Simulation summary

## Ba₂Ru₇O₁₈ [P1̄], point defect Co_Ru (site 3 of 4), 1/7 substitution
PBEsol results
near-Fermi-level density of states (DOS, window half-width ≈ 0.4 eV): 0.650 states/eV per atom
spin polarization near the Fermi level: -1.02 %
total magnetization of the cell: 1.145 Bohr magnetons
highest spin moment of any atom: 0.327 Bohr magnetons

## CsCoS2 [Immm], Cl substituting for S (site 1 of 2), 1 in 16
PBEsol results
near-Fermi-level density of states (DOS, window half-width ≈ 0.4 eV): 0.758 states/eV per atom
spin polarization near the Fermi level: -12.93 %
total magnetization of the cell: 5.503 Bohr magnetons
highest spin moment of any atom: 1.202 Bohr magnetons

## Sc₂RuBi [P4/mmm], point defect Hf_Sc, 1/16 substitution
PBEsol results
near-Fermi-level density of states (DOS, window half-width ≈ 0.4 eV): 0.441 states/eV per atom

## TaNbC₂ [P4/nmm]
r2SCAN results
near-Fermi-level density of states (DOS, window half-width ≈ 0.4 eV): 0.324 states/eV per atom

## Sc₄ZrNi₂Bi [Fmmm], point defect Sn_Bi, 1/4 substitution
optPBE-vdW results
near-Fermi-level density of states (DOS, window half-width ≈ 0.4 eV): 1.132 states/eV per atom

## Cr15Sb [I41/amd], far pair
MS0 results
near-Fermi-level density of states (DOS, window half-width ≈ 0.4 eV): 0.776 states/eV per atom

## Ni₉Ga₂As [P4/mmm], point defect Cᵢ⁰, calculated in a cell of 48 atoms
optPBE-vdW results
near-Fermi-level density of states (DOS, window half-width ≈ 0.4 eV): 0.760 states/eV per atom
total magnetization of the cell: 0.000 Bohr magnetons
highest spin moment of any atom: 0.000 Bohr magnetons

## Ti6AlPb [P-3m1]
optB88-vdW results
near-Fermi-level density of states (DOS, window half-width ≈ 0.4 eV): 1.170 states/eV per atom

## MnAu₁₂Ag₃ [P4/mmm], point defect Cu_Ag (site 1 of 2), 1/6 substitution
PBEsol results
near-Fermi-level density of states (DOS, window half-width ≈ 0.4 eV): 0.344 states/eV per atom
spin polarization near the Fermi level: -12.32 %
total magnetization of the cell: 9.057 Bohr magnetons
highest spin moment of any atom: 4.174 Bohr magnetons

## NbV₂ [Fd3̄m], point defect Hᵢ⁰, calculated in a cell of 24 atoms
PBEsol results
near-Fermi-level density of states (DOS, window half-width ≈ 0.4 eV): 1.153 states/eV per atom

## Pt₂Cu₃ [C2/m], point defect Cᵢ⁰, calculated in a cell of 30 atoms
r2SCAN results
near-Fermi-level density of states (DOS, window half-width ≈ 0.4 eV): 0.504 states/eV per atom

## LaY₅Bi₆ [C2/m]
r2SCAN+D3(BJ)-ATM results
near-Fermi-level density of states (DOS, window half-width ≈ 0.4 eV): 0.119 states/eV per atom

## Sc₃NiCu₂ [Cmmm], point defect Sc_Ni⁰, calculated in a cell of 24 atoms
EV93 results
near-Fermi-level density of states (DOS, window half-width ≈ 0.4 eV): 0.839 states/eV per atom

## PtAu₄Ag [Cmmm], point defect Va_Ag⁰, calculated in a cell of 36 atoms
PBEsol results
near-Fermi-level density of states (DOS, window half-width ≈ 0.4 eV): 0.337 states/eV per atom

## HfZrAsP [P6₃mc], point defect Ti_Zr, 1/8 substitution
OFR2 results
near-Fermi-level density of states (DOS, window half-width ≈ 0.4 eV): 0.297 states/eV per atom

## ZrRh₆Ge₄ [P6̄m2], point defect Cᵢ⁰, calculated in a cell of 33 atoms
r2SCAN results
near-Fermi-level density of states (DOS, window half-width ≈ 0.4 eV): 0.424 states/eV per atom

## CoPt₂Ni [Cm], point defect Au_Ni (site 3 of 3), 1/12 substitution
r2SCAN results
near-Fermi-level density of states (DOS, window half-width ≈ 0.4 eV): 0.864 states/eV per atom
spin polarization near the Fermi level: -60.28 %
total magnetization of the cell: 44.36 Bohr magnetons
highest spin moment of any atom: 2.224 Bohr magnetons

## cubic TaC, point defect Fe_Ta, 1/16 substitution
HSE06 results
near-Fermi-level density of states (DOS, window half-width ≈ 0.4 eV): 0.284 states/eV per atom
spin polarization near the Fermi level: 0.36 %
highest spin moment of any atom: 3.711 Bohr magnetons

## Sc₂Pd₃Al [P3̄m1], point defect Va_Pd⁰ (next to 1 Al, 6 Pd and 7 Sc), calculated in a cell of 48 atoms
HSE06 results
near-Fermi-level density of states (DOS, window half-width ≈ 0.4 eV): 0.446 states/eV per atom

## Hf3Ti7Ga3Sb3 [P-62m], neutral Sb-on-Hf antisite, 32-atom cell
HSE06 results
near-Fermi-level density of states (DOS, window half-width ≈ 0.4 eV): 0.541 states/eV per atom

## Ti₄GeSb₇ [Pm], point defect Va_Ti⁰ (site 4 of 4), calculated in a cell of 24 atoms
PBEsol results
near-Fermi-level density of states (DOS, window half-width ≈ 0.4 eV): 0.500 states/eV per atom

## Nb₂WReSe₈ [Pmm2]
r2SCAN+D3(BJ) results
remark: doubtful
near-Fermi-level density of states (DOS, window half-width ≈ 0.4 eV): 0.362 states/eV per atom
spin polarization near the Fermi level: -19.39 %

## BaInGa₂Ge [C2], point defect Sn_Ge, 1/5 substitution
r2SCAN results
near-Fermi-level density of states (DOS, window half-width ≈ 0.4 eV): 0.313 states/eV per atom

## Sr₆Ga₅N [R3̄c], point defect In_Ga (3-fold site), 1/10 substitution
optB86b-vdW results
near-Fermi-level density of states (DOS, window half-width ≈ 0.4 eV): 0.426 states/eV per atom